crystal	case	theory	remark	electronic dielectric constant along a	clamped-ion permittivity along the b axis	ε_∞ (E ∥ c)
anatase TiO₂ supercell of 12 formula units containing 3 substitutional B (Ti site) and 1 interstitial B	relaxed to zero stress, lowest-energy configuration sampled, SG P1, axes as in ideal anatase, a ≤ b	PBEsol on r²SCAN+rVV10 geometries	this method missed its lab check	5.40	5.23	4.94
(Bi, Sc) co-substituted perovskite CaTiO₃ (2 Bi on Ca sites and 2 Sc on Ti sites per 8 formula units)	SQS, no configurational averaging, zero stress, space group: P1, pseudocubic axes: a ≤ b ≤ c	PBEsol on r²SCAN+rVV10 geometries	this method missed its lab check	6.06	5.91	5.97
CaTiO₃ perovskite with combined Bi_Ca and K_Ca substitution (1 and 1 per 8 f.u.)	lowest-energy arrangement found, fully relaxed cell, space group Pmm2, pseudocubic a ≤ b ≤ c	PBEsol on r²SCAN+rVV10 geometries	this method missed its lab check; functionals give different space groups	6.18	6.00	5.60
(Na, Ta) co-substituted perovskite CaTiO₃ (4 Na on Ca sites and 4 Ta on Ti sites per 8 formula units)	SQS, no configurational averaging, zero stress, space group: P1, pseudocubic axes: a ≤ b ≤ c	DFT (PBEsol)	the same calculation in PBEsol on the r2SCAN+rVV10 structure missed its lab check	5.66	5.59	5.49
NaCl-type MgO–CaO superlattice with (111) orientation	R3̄m structure, 2/2 cation layers per period, no external stress, a ≤ b ≤ c in pseudocubic notation	DFT (PBEsol)	the same calculation in PBEsol on the r2SCAN+rVV10 structure missed its lab check	3.66	3.66	3.66
anatase-phase TiO₂ with 1 Ti replaced by Zn and 2 O replaced by F in a cell of 16 formula units	lowest-energy configuration found, relaxed to zero stress, space group P4̄m2, parent anatase axes with a ≤ b	DFT (PBEsol)	the same calculation in PBEsol on the r2SCAN+rVV10 structure missed its lab check	6.34	6.34	6.03
BaZrO₃ perovskite with 2 Nb on Zr sites and 1 barium vacancy per 8 f.u.	most stable configuration found, fully relaxed, R3̄m symmetry, pseudocubic a ≤ b ≤ c	DFT (LDA)	the same calculation in PBEsol on the r2SCAN+rVV10 structure missed its lab check	5.10	5.10	5.10
rock-salt MgO with 1 B for Mg and 1 N for O in 16 formula units	lowest arrangement found, stress-free, space group Cm, pseudocubic axes a ≤ b ≤ c	DFT (LDA)	the same calculation in PBEsol on the r2SCAN+rVV10 structure missed its lab check	3.22	3.19	3.19
perovskite phase of LaLuO₃	(110) film, biaxial ε_∥ = +2%, SG Pnma, pc axes a ≤ b	PBEsol on r²SCAN+rVV10 geometries	this method missed its lab check	4.69	4.69	4.51
Ruddlesden-Popper Sr4Ti3O10 with 2 Hf for Ti in 2 formula units	lowest arrangement found, stress-free, space group P21/c, the ideal Ruddlesden-Popper cell's axes a ≤ b	DFT (LDA)	the same calculation in PBEsol on the r2SCAN+rVV10 structure missed its lab check; the Ruddlesden-Popper cell can't hold tilts that may lower it	5.19	5.19	5.08
perovskite phase of PbTiO₃	(110)-oriented film under +2% biaxial strain, space group P1, pseudocubic setting with a ≤ b	DFT (PBEsol)	the same calculation in PBEsol on the r2SCAN+rVV10 structure missed its lab check	7.24	6.76	6.89
Ce-doped SrHfO₃ perovskite (1 Ce replacing Hf per 8 f.u.)	equilibrium P1̄ lattice, pseudocubic axes a, b, c from shortest to longest	DFT (PBEsol)	the same calculation in PBEsol on the r2SCAN+rVV10 structure missed its lab check	4.53	4.57	4.57
rutile-phase TiO₂ containing 1 Pb and 2 Ta in place of Ti atoms per 16 formula units	lowest in energy of the arrangements tried, relaxed to σ_ij = 0, P1 space group, indexed on the ideal rutile cell with a ≤ b	PBEsol on r²SCAN+rVV10 geometries	this method missed its lab check; the rutile cell can't hold a distortion that may lower it	7.41	7.44	8.51
perovskite SrHfO₃ with 1 substitutional In_Hf and 1 interstitial H in 8 formula units	zero-stress geometry in P1, lowest-energy atomic arrangement found, axes chosen so that a_pc ≤ b_pc ≤ c_pc	DFT (LDA)	the same calculation in PBEsol on the r2SCAN+rVV10 structure missed its lab check	4.41	4.40	4.35